First-principles data

compound & system & method & remark & nuclear quadrupole coupling constant C_Q of ⁷¹Ga [MHz] \\
\hline
amorphous InGaZnO4 of low density (5.53 g/cm³) & Ga atom (bonded to 4 O at 1.79 to 1.92 Å), defect-free, quenched sample 6 & HSE06 on r2SCAN geometries & such values missed their lab check; a learned potential made the glass & -24.6 \\